First-principles data

Within LDA, CoGaGe [Pnma] is found to have a DOS within ~0.4 eV of E$_{F}$ of 0.586 states/eV per atom. Within GGA-PBEsol, CsKTaBr$_{4}$I$_{2}$ [I$\bar{4}$m2, tetragonal] is found to have a DOS within ~0.4 eV of E$_{F}$ of 0.706 states/eV per atom and a maximum phonon frequency at Γ (simulation cell) of 204.6 cm⁻¹. Within r²SCAN, Zr$_{2}$NiZn$_{3}$ [P6$_{3}$/mmc, hexagonal] is found to have a DOS within ~0.4 eV of E$_{F}$ of 0.779 states/eV per atom. Within r2SCAN+rVV10, a neutral vacant Al site (Vac$_{\mathrm{Al}}$) in TiFeNiAl [F$\bar{4}$3m, cubic] (supercell size: 32 atoms) is found to have a DOS within ~0.4 eV of E$_{F}$ of 0.501 states/eV per atom, a spin polarisation in the vicinity of the Fermi level of 36.61 %, a total spin magnetic moment of the cell of 5.009 μ_B and a maximum site-projected spin moment of 1.018 μ_B. La$_{2}$Ir$_{3}$NiP$_{4}$ [P$\bar{4}$m2, tetragonal] was studied in r2SCAN+SOC, where its DOS within ~0.4 eV of E$_{F}$ equals 0.524 states/eV per atom. Within HSE06, a neutral native N interstitial (N$_{\mathrm{i}}$) in Hf$_{4}$TiCN$_{4}$ [I4/m, tetragonal] (supercell size: 30 atoms) is found to have a DOS within ~0.4 eV of E$_{F}$ of 0.275 states/eV per atom. Within HSE06, Ti$_{2}$WMoC$_{3}$ [P1, triclinic] is found to have a DOS within ~0.4 eV of E$_{F}$ of 0.284 states/eV per atom. Ba3Sr [P-6m2] was studied in r2SCAN+SOC, where its DOS within ~0.4 eV of E$_{F}$ equals 1.680 states/eV per atom. Within GGA-PBEsol, Cu$_{6}$ZnO$_{8}$ [Fm$\bar{3}$m, cubic] is found to have a DOS within ~0.4 eV of E$_{F}$ of 0.468 states/eV per atom. Within GGA-PBEsol, a neutral vacant Al site (Vac$_{\mathrm{Al}}$) (6-fold site) in Ir$_{2}$Al$_{3}$ [P$\bar{3}$m1, trigonal] (supercell size: 45 atoms) is found to have a DOS within ~0.4 eV of E$_{F}$ of 0.481 states/eV per atom. Neutral antisite Zn on the Pd sublattice (Zn$_{\mathrm{Pd}}$) (site 2 of 4) in Ta$_{2}$Pd$_{9}$Zn [P4/mmm, tetragonal] (supercell size: 24 atoms) was studied in GGA-PBEsol, where its DOS within ~0.4 eV of E$_{F}$ equals 0.538 states/eV per atom. Neutral antisite Ru on the Si sublattice (Ru$_{\mathrm{Si}}$) (11-fold site) in Ru$_{2}$Ni$_{5}$Ge$_{2}$Si$_{2}$ [P3m1, trigonal] (supercell size: 33 atoms) was studied in AM05, where its DOS within ~0.4 eV of E$_{F}$ equals 0.702 states/eV per atom. Within r²SCAN, BaIrRh2In4 [C2/m] is found to have a DOS within ~0.4 eV of E$_{F}$ of 0.529 states/eV per atom. Ti$_{2}$Sn$_{3}$Se$_{10}$ [P$\bar{1}$, triclinic] was studied in LDA, where its DOS within ~0.4 eV of E$_{F}$ equals 0.418 states/eV per atom. Neutral antisite Cu on the Pd sublattice (Cu$_{\mathrm{Pd}}$) in La$_{5}$PdCu$_{2}$ [Fmmm, orthorhombic] (supercell size: 32 atoms) was studied in HSE06, where its DOS within ~0.4 eV of E$_{F}$ equals 0.975 states/eV per atom. Ni substituting for Pt in HfRhPtZn [I-4m2] (1 in 8) was studied in r2SCAN+rVV10, where its DOS within ~0.4 eV of E$_{F}$ equals 0.288 states/eV per atom.